{"formula": "intermetallic RhNi5Cu6", "sg": "P2/m, no. 10", "case": "iron on the nickel site (Fe_{Ni}) (next to 8 Cu and 4 Ni), 1 in 10", "xc": "r2SCAN meta-GGA", "remark": "doubtful", "density of states within about 0.4 eV of the Fermi energy [states/eV per atom]": 1.016}
{"formula": "ZrTe5", "sg": "Cmcm", "xc": "rev-vdW-DF2", "formation energy per atom [eV atom⁻¹]": -0.5}
{"formula": "Ag2TeI4", "sg": "I4/m, no. 87", "case": "sulfur on the tellurium site (S_{Te}), 1 in 4", "xc": "M06-SX", "calculated maximum bandgap in the neighbourhood of the Fermi energy [eV]": 2.585, "calculated energy separation between the highest filled and lowest empty states [eV]": 2.585}
{"formula": "Sn3Ge2Si7", "sg": "Pm", "case": "C substituting for Ge (next to 2 Si and 2 Sn), 1 in 4", "xc": "PBE0", "calculated maximum bandgap in the neighbourhood of the Fermi energy [eV]": 0.845, "calculated energy separation between the highest filled and lowest empty states [eV]": 0.845}
{"formula": "intermetallic Mg7InSn2", "sg": "I4/mmm, no. 139", "case": "neutral vacant tin site (Va_{Sn}), 30-atom cell", "xc": "HSE06 hybrid DFT", "density of states within about 0.4 eV of the Fermi energy [states/eV per atom]": 0.289}
{"formula": "intermetallic Ti3V2Mo", "sg": "Cmmm, no. 65", "xc": "HISS", "remark": "not the ground state; doubtful", "mean atomic volume [Å3/atom]": 15}
{"formula": "VRu2Si (vanadium ruthenium silicide)", "sg": "P42/mmc, no. 131", "xc": "MACE-MPA-0 (machine-learned potential)", "Voigt–Reuss–Hill shear modulus [GPa]": 113.5, "Young's modulus (Voigt–Reuss–Hill average) [GPa]": 299.3, "stiffness matrix element C11 [GPa]": 392.7, "stiffness matrix element C12 [GPa]": 217.3, "stiffness matrix element C13 [GPa]": 209.6, "stiffness matrix element C33 [GPa]": 421.5}
{"formula": "PbCd2Te3 (lead cadmium telluride)", "sg": "P1, no. 1", "xc": "r2SCAN meta-GGA", "cell length a [Å]": 4.590, "unit-cell edge length b [Å]": 4.590, "length of lattice vector c [Å]": 23.91}
{"formula": "Tl3Al2GaSe4Te2", "sg": "Cm, no. 8", "xc": "PET-OMAD-S+D3(BJ) (machine-learned potential)", "B0 [GPa]": 34}
{"formula": "HfTi5N6 (hafnium titanium nitride)", "sg": "P4/mmm, no. 123", "case": "neutral hafnium antisite on the titanium site (Hf_{Ti}) (site 2 of 3), 48-atom cell, from the pure elements", "xc": "HSE06 hybrid DFT", "remark": "doubtful: it includes the strain energy of another functional's geometry", "E_form [eV]": 0.3}
{"formula": "In2AlP3 (indium aluminum phosphide)", "sg": "Cmc21, no. 36", "xc": "mBEEF", "calculated energy band gap [eV]": 1.9}
{"formula": "CsRb2TcO4", "sg": "I-42m", "xc": "MACE-MPA-0 (machine-learned potential)", "Voigt–Reuss–Hill shear modulus [GPa]": 6.10, "Young's modulus (Voigt–Reuss–Hill average) [GPa]": 16.80, "stiffness matrix element C11 [GPa]": 51.22, "stiffness matrix element C12 [GPa]": 17.16, "stiffness matrix element C13 [GPa]": 18.04, "stiffness matrix element C33 [GPa]": 19.97}
{"formula": "MgPb2S2Se", "sg": "P3m1, no. 156", "case": "(11-20) slab, 6.1 Å film", "xc": "DFT (PBEsol)", "ionization energy [eV]": 4.6}
{"formula": "Ga5AlN3As3", "sg": "P31m, no. 157", "case": "(10-10) slab, 5.3 Å film", "xc": "HISS", "calculated minimum vertical band gap [eV]": 2.104}
{"formula": "intermetallic PtPdCu6", "sg": "P4/mmm, no. 123", "xc": "HSE03", "density of states within about 0.4 eV of the Fermi energy [states/eV per atom]": 0.258}
{"formula": "intermetallic Nb2CrIr9", "sg": "P4/mmm, no. 123", "case": "neutral vacant niobium site (Va_{Nb}), 48-atom cell", "xc": "DFT (PBEsol)", "density of states within about 0.4 eV of the Fermi energy [states/eV per atom]": 0.667, "near-EF spin polarization [%]": 15.76, "total magnetic moment per cell [Bohr magnetons]": 2.554, "max. atomic spin moment ms [Bohr magnetons]": 1.251}
{"formula": "W3Mo2S7Se3", "sg": "Cm, no. 8", "xc": "r2SCAN+D3(BJ)", "hole effective mass (harmonic mean over directions) [m_0]": 0.722}
{"formula": "Ge5Si7", "sg": "P2", "case": "neutral Li interstitial, 48-atom cell", "xc": "r2SCAN meta-GGA", "greatest distance moved by any host atom [Å]": 0.086}
{"formula": "intermetallic V2MoCr", "sg": "P4/mmm, no. 123", "case": "(110) slab, 6.3 Å film", "xc": "r2SCAN meta-GGA", "density of states within about 0.2 eV of the Fermi energy [states/eV per atom]": 1.197}
{"formula": "Ir7Si (iridium silicide)", "sg": "Fm-3m, no. 225", "case": "neutral boron interstitial (B_{i}), 32-atom cell", "xc": "r2SCAN meta-GGA", "density of states within about 0.4 eV of the Fermi energy [states/eV per atom]": 0.660}
{"formula": "intermetallic MgAgCu2", "sg": "I4/mmm, no. 139", "case": "(100) slab, 7.7 Å film", "xc": "DFT (PBEsol)", "remark": "doubtful: the k-mesh, or the interpolation on it, may be too coarse", "work function Φ [eV]": 4.1}
{"formula": "ZrCoBC", "sg": "P4/nmm, no. 129", "xc": "PBEsol+DMFT", "calculated energy band gap [eV]": 0.0}
{"formula": "NaHgPS4", "sg": "I-4, no. 82", "case": "(100) slab, 15.9 Å film", "xc": "r2SCAN meta-GGA", "remark": "doubtful: the cells may differ in a second way, such as a distortion that only some of them made, so their differences needn't come from the stated change", "surface energy σ [J/m²]": 0.1}
{"formula": "intermetallic FePt2Ni", "sg": "I-4m2, no. 119", "case": "(100) slab, 5.6 Å film", "xc": "r2SCAN+rVV10", "calculated energy band gap [eV]": 0.0}